Simulation summary

When CaF2-type cobalt disilicide (under biaxial strain of +1.6% in the (110) plane) is calculated with r²SCAN, the lowest zone-center optical phonon frequency (negative if imaginary) is 321.5 1/cm.
When WVN2 [P4/mmm, no. 123] is calculated with SevenNet-l3i5 (machine-learned potential), the lowest zone-center optical phonon frequency (negative if imaginary) is -288.8 1/cm.
When AuSb2 [Fm-3m] is calculated with r²SCAN, the lowest zone-center optical phonon frequency (negative if imaginary) is 73.98 1/cm.
We ran PET-OMat-S (machine-learned potential) on TaCrC2 [R-3m] and found that its lowest zone-center optical phonon frequency (negative if imaginary) is 23.17 1/cm.
When c-boron nitride (under biaxial strain of -2% in the (001) plane) is calculated with PBE, the lowest zone-center optical phonon frequency (negative if imaginary) is 1056 1/cm and the ε_∞ (isotropic average) is 4.580. Experiment gives unstrained BN (zincblende, F-43m) an electronic permittivity of 4.5.
When L12 Pt3Mn [Pm-3m, no. 221] (under an applied pressure of 3 GPa) is calculated with SevenNet-l3i5 (machine-learned potential), the lowest zone-center optical phonon frequency (negative if imaginary) is 111.3 1/cm.
We ran SevenNet-l3i5 (machine-learned potential) on half-Heusler CoMnSb [F-43m, no. 216] and found that its lowest zone-center optical phonon frequency (negative if imaginary) is 162.1 1/cm.
We ran SevenNet-0 (machine-learned potential) on Nb2CaPbO6 [P4/mmm, no. 123] and found that its lowest zone-center optical phonon frequency (negative if imaginary) is -56.43 1/cm.
We ran MACE-MPA-0 (machine-learned potential) on CoCu3Sb2 [P4mm, no. 99] and found that its lowest zone-center optical phonon frequency (negative if imaginary) is 77.10 1/cm.
We ran PET-MAD-S 1.6 (machine-learned potential) on SnMgGe2Sb4 [Cm, no. 8] and found that its lowest zone-center optical phonon frequency (negative if imaginary) is -81.34 1/cm.
We ran PBEsol on Al4P2AsSb [Pmm2] (-3% biaxial strain in the (010) plane, other dimensions held) and found that its lowest zone-center optical phonon frequency (negative if imaginary) is 57.12 1/cm.
When ordered AlP0.75As0.25 [R3m, no. 160] is calculated with GFN1-xTB (tight binding), the lowest zone-center optical phonon frequency (negative if imaginary) is 55.46 1/cm.